Computed values

crystal; symmetry; system; theory; remark; surface energy [J/m²]
anti-ThCr2Si2-type Ce2BiO2; I4/mmm; (101) face, 3.9 Å film; MACE-MPA-0 (machine-learned potential); -; 0.63
WC-type niobium mononitride; -; (11-20) face, 4.4 Å film; PBEsol; -; 3.25
cubic Mn3Ga; Fm-3m; (110) surface, 6.0 Å film; PBEsol; "not the ground state; doubtful"; 1.97
LiGa3; Pm-3m; (111) surface, 9.3 Å film; PBEsol; -; 0.63